DFT results

PBE+D3(BJ) run on Ga₃In₉Se₆Te₅S in No. 157 finished: E_form = -0.4 eV/atom
SevenNet-0 (machine-learned potential) run on TaSe₂ in No. 12, 2D slab, number of layers: 1 (remark: doubtful: it includes the strain energy of another functional's geometry) finished: E_form = -0.8 eV/atom
DFT-PBEsol run on GaAlNAs in P3m1 (remark: doubtful: it includes the strain energy of another functional's geometry) finished: E_form = -0.3 eV/atom
DFT-PBE run on Al₂ZnO₄ spinel finished: E_form = -2.6 eV/atom [experimental value: formation enthalpy -2071.1 kJ/mol, or -3.0665 eV/atom (cubic, 298 K)]